First-principles data

At the r²SCAN level, CrGa (space group Pm-3m) (uniaxially strained by +0.8% along [111]) shows a magnetic moment of 0.00 Bohr magnetons per atom.
At the HSE06+D3(BJ) level, C10H18Br2N4O2Sn (space group P-1) (remark: doubtful: it includes the strain energy of another functional's geometry) shows a heat of formation of -0.31 eV atom⁻¹.
According to BLYP, CrFe3 (space group P-6m2) has a DOS near EF (about ±0.2 eV) of 1.440 states/eV per atom, an average Fermi velocity of 2.575 10⁵ m/s and a ΔE relative to R-3m of 134.7 meV/atom.
At the SevenNet-l3i5 (machine-learned potential) level, RuPt2Ni2Ga5 (space group P4mm) (under 4 GPa pressure) shows a V/N of 13.5 Å³/atom.